Relaxed structures from a DFT study of the ligand transfer F* + BF2Cl → Cl* + BF3, which hands Cl to a top Si atom (originally bonded to 3 O and 1 F) on α-cristobalite SiO2(101) with 4.9 F per nm²

They can include metastable forms and reference structures, such as a clean host or a free molecule. Learned potentials proposed many of the starting structures, and made any amorphous part.

A slab (BClF10H8O56Si32), relaxed in r2SCAN+rVV10 with the first 40 atoms held:
108
Lattice="12.8567 0 0 -2.0524 12.6918 0 0 0 25" pbc="T T F"
H 7.08 2.814 6
H 3.353 5.987 6
H -0.375 9.16 6
H 8.755 12.333 6
H 1.73 0.184 6.474
H 10.859 3.357 6.474
H 7.132 6.53 6.474
H 3.405 9.703 6.474
O 5.86 1.102 7.332
O 2.133 4.275 7.332
O 11.262 7.448 7.332
O 7.535 10.621 7.332
Si 6.589 2.542 7.355
Si 2.862 5.715 7.355
Si -0.866 8.888 7.355
Si 8.264 12.061 7.355
Si 2.254 0.295 7.843
O 9.267 0.518 7.774
Si 11.383 3.467 7.843
O 5.539 3.691 7.774
Si 7.656 6.64 7.843
O 1.812 6.864 7.774
Si 3.929 9.813 7.843
O 10.941 10.037 7.774
O 0 2.816 7.898
O 9.129 5.989 7.898
O 5.402 9.162 7.898
O 1.675 12.335 7.898
Si 5.232 0.017 8.345
O 2.383 1.84 8.29
Si 1.505 3.19 8.345
O 11.512 5.013 8.29
Si 10.634 6.363 8.345
O 7.785 8.186 8.29
Si 6.907 9.536 8.345
O 4.058 11.358 8.29
O 7.806 2.577 8.414
O 4.078 5.75 8.414
O 0.351 8.923 8.414
O 9.481 12.096 8.414
Si 9.104 1.718 8.844
Si 5.375 4.892 8.845
Si 1.649 8.064 8.846
Si 10.779 11.238 8.845
O 10.407 2.675 8.866
O 6.681 5.845 8.866
O 2.953 9.02 8.865
O -0.774 12.193 8.865
O 5.263 0.647 9.832
O 1.539 3.821 9.833
O 10.667 6.99 9.834
O 6.933 10.168 9.833
O 8.907 1.117 10.326
O 5.163 4.3 10.329
O 1.45 7.469 10.332
O 10.58 10.643 10.331
Si 4.722 0.364 11.325
O 0.266 2.101 11.321
Si 0.999 3.54 11.326
O 9.396 5.273 11.334
Si 10.127 6.713 11.328
O 5.666 8.434 11.309
Si 6.389 9.879 11.325
O 1.931 11.618 11.319
O 3.673 1.514 11.747
O -0.051 4.69 11.745
O 9.077 7.863 11.743
Si 9.527 1.256 11.813
O 7.265 3.788 11.839
Si 5.791 4.442 11.812
Si 2.07 7.617 11.819
Si -1.658 10.79 11.819
O 5.329 11.013 11.757
O 11.005 0.613 11.867
O 3.542 6.958 11.876
O -0.187 10.129 11.878
O 9.657 2.812 12.233
O 5.94 5.991 12.244
O 2.212 9.169 12.24
O -1.509 12.342 12.24
Si 12.507 0.985 12.305
Si 8.765 4.144 12.289
Si 5.049 7.328 12.303
Si 1.319 10.503 12.306
O 5.944 0.406 12.376
O 2.218 3.581 12.382
O 11.348 6.758 12.381
O 7.61 9.923 12.378
O 8.562 0.455 12.815
Si 3.518 2.726 12.802
O 4.823 3.662 12.833
Si -0.211 5.901 12.801
O 1.095 6.838 12.836
Si 8.913 9.076 12.798
O 10.217 10.016 12.832
Si 5.186 12.239 12.802
F 12.532 1.549 13.772
F 8.771 4.693 13.771
F 5.08 7.902 13.766
F 1.346 11.07 13.771
F 3.304 2.15 14.243
F -0.429 5.322 14.239
F 8.703 8.494 14.237
F 4.972 11.681 14.249
F 7.258 2.433 14.645
B 8.079 2.815 15.606
Cl 9.662 2.102 15.735
F 7.669 3.711 16.464

A slab (BClF10H8O56Si32), relaxed in r2SCAN+rVV10 with the first 40 atoms held:
108
Lattice="12.8567 0 0 -2.0524 12.6918 0 0 0 25" pbc="T T F"
H 7.08 2.814 6
H 3.353 5.987 6
H -0.375 9.16 6
H 8.755 12.333 6
H 1.73 0.184 6.474
H 10.859 3.357 6.474
H 7.132 6.53 6.474
H 3.405 9.703 6.474
O 5.86 1.102 7.332
O 2.133 4.275 7.332
O 11.262 7.448 7.332
O 7.535 10.621 7.332
Si 6.589 2.542 7.355
Si 2.862 5.715 7.355
Si -0.866 8.888 7.355
Si 8.264 12.061 7.355
Si 2.254 0.295 7.843
O 9.267 0.518 7.774
Si 11.383 3.467 7.843
O 5.539 3.691 7.774
Si 7.656 6.64 7.843
O 1.812 6.864 7.774
Si 3.929 9.813 7.843
O 10.941 10.037 7.774
O 0 2.816 7.898
O 9.129 5.989 7.898
O 5.402 9.162 7.898
O 1.675 12.335 7.898
Si 5.232 0.017 8.345
O 2.383 1.84 8.29
Si 1.505 3.19 8.345
O 11.512 5.013 8.29
Si 10.634 6.363 8.345
O 7.785 8.186 8.29
Si 6.907 9.536 8.345
O 4.058 11.358 8.29
O 7.806 2.577 8.414
O 4.078 5.75 8.414
O 0.351 8.923 8.414
O 9.481 12.096 8.414
Si 9.104 1.719 8.845
Si 5.376 4.891 8.846
Si 1.649 8.065 8.846
Si 10.778 11.238 8.845
O 10.408 2.673 8.866
O 6.68 5.846 8.865
O 2.953 9.02 8.865
O -0.774 12.192 8.866
O 5.264 0.647 9.833
O 1.532 3.822 9.831
O 10.665 6.993 9.833
O 6.941 10.175 9.829
O 8.9 1.126 10.331
O 5.18 4.291 10.331
O 1.449 7.474 10.333
O 10.575 10.644 10.33
Si 4.716 0.372 11.324
O 0.25 2.109 11.325
Si 0.985 3.547 11.323
O 9.382 5.279 11.322
Si 10.118 6.717 11.325
O 5.651 8.456 11.297
Si 6.389 9.893 11.317
O 1.922 11.63 11.325
O 3.67 1.53 11.732
O -0.06 4.701 11.739
O 9.069 7.87 11.739
O 5.342 11.046 11.735
Si 9.517 1.276 11.819
Si 5.796 4.455 11.818
Si 2.064 7.627 11.822
Si -1.667 10.795 11.819
O 10.989 0.617 11.876
O 7.266 3.796 11.894
O 3.537 6.976 11.883
O -0.196 10.137 11.878
O 9.663 2.828 12.238
O 5.932 6.01 12.219
O 2.203 9.18 12.243
O -1.522 12.348 12.237
Si 12.494 0.99 12.308
Si 8.775 4.166 12.315
Si 5.047 7.348 12.298
Si 1.308 10.513 12.31
O 5.933 0.416 12.382
O 2.208 3.593 12.373
O 11.336 6.762 12.383
O 7.604 9.93 12.378
O 8.539 0.5 12.834
Si 3.505 2.738 12.789
O 4.818 3.672 12.837
Si -0.219 5.91 12.799
O 1.085 6.849 12.835
Si 8.905 9.079 12.797
O 10.21 10.02 12.833
Si 5.182 12.253 12.796
F 12.52 1.552 13.775
F 8.82 4.73 13.78
F 5.106 7.938 13.753
F 1.331 11.078 13.776
F 3.301 2.159 14.23
F -0.426 5.328 14.238
F 8.694 8.499 14.235
F 4.969 11.669 14.233
F 5.992 5.244 15.109
Cl 3.344 5.51 15.245
B 4.877 4.743 15.586
F 4.926 3.672 16.334

A slab (BClF10H8O56Si32), relaxed in r2SCAN+rVV10 with the first 40 atoms held:
108
Lattice="12.8567 0 0 -2.0524 12.6918 0 0 0 25" pbc="T T F"
H 7.08 2.814 6
H 3.353 5.987 6
H -0.375 9.16 6
H 8.755 12.333 6
H 1.73 0.184 6.474
H 10.859 3.357 6.474
H 7.132 6.53 6.474
H 3.405 9.703 6.474
O 5.86 1.102 7.332
O 2.133 4.275 7.332
O 11.262 7.448 7.332
O 7.535 10.621 7.332
Si 6.589 2.542 7.355
Si 2.862 5.715 7.355
Si -0.866 8.888 7.355
Si 8.264 12.061 7.355
Si 2.254 0.295 7.843
O 9.267 0.518 7.774
Si 11.383 3.467 7.843
O 5.539 3.691 7.774
Si 7.656 6.64 7.843
O 1.812 6.864 7.774
Si 3.929 9.813 7.843
O 10.941 10.037 7.774
O 0 2.816 7.898
O 9.129 5.989 7.898
O 5.402 9.162 7.898
O 1.675 12.335 7.898
Si 5.232 0.017 8.345
O 2.383 1.84 8.29
Si 1.505 3.19 8.345
O 11.512 5.013 8.29
Si 10.634 6.363 8.345
O 7.785 8.186 8.29
Si 6.907 9.536 8.345
O 4.058 11.358 8.29
O 7.806 2.577 8.414
O 4.078 5.75 8.414
O 0.351 8.923 8.414
O 9.481 12.096 8.414
Si 9.103 1.719 8.845
Si 5.376 4.892 8.844
Si 1.649 8.064 8.845
Si 10.779 11.237 8.846
O 10.407 2.673 8.866
O 6.68 5.847 8.865
O 2.953 9.02 8.865
O -0.774 12.193 8.865
O 5.263 0.647 9.833
O 1.539 3.821 9.833
O 10.665 6.991 9.834
O 6.938 10.165 9.833
O 8.892 1.124 10.328
O 5.176 4.298 10.33
O 1.447 7.466 10.329
O 10.583 10.646 10.334
Si 4.714 0.367 11.323
O 0.239 2.107 11.302
Si 0.979 3.542 11.32
O 9.372 5.284 11.324
Si 10.115 6.719 11.325
O 5.643 8.455 11.317
Si 6.386 9.89 11.323
O 1.919 11.625 11.317
O 3.668 1.523 11.738
O -0.062 4.699 11.735
O 9.074 7.879 11.735
O 5.341 11.047 11.734
Si 9.511 1.275 11.814
Si 5.791 4.453 11.817
Si 2.061 7.618 11.817
Si -1.666 10.803 11.826
O 10.981 0.611 11.863
O 7.259 3.79 11.886
O 3.532 6.958 11.881
O -0.196 10.143 11.899
O 9.661 2.829 12.23
O 5.935 6.006 12.234
O 2.206 9.173 12.229
O -1.525 12.358 12.239
Si 12.483 0.996 12.295
Si 8.768 4.162 12.309
Si 5.038 7.338 12.305
Si 1.317 10.509 12.309
O 5.927 0.409 12.385
O 2.192 3.573 12.386
O 11.332 6.757 12.384
O 7.6 9.929 12.384
O 8.533 0.504 12.833
Si 3.506 2.737 12.787
O 4.804 3.681 12.829
Si -0.223 5.904 12.799
O 1.081 6.845 12.833
Si 8.907 9.083 12.798
O 10.205 10.031 12.837
Si 5.18 12.252 12.798
F 12.493 1.584 13.751
F 8.801 4.72 13.777
F 5.068 7.902 13.771
F 1.371 11.071 13.775
F 3.31 2.154 14.235
F -0.431 5.319 14.235
F 8.699 8.494 14.234
F 4.971 11.665 14.235
F 1.073 2.608 16.021
Cl -0.543 12.672 16
B 1.87 1.64 16.403
F 2.919 1.926 17.134
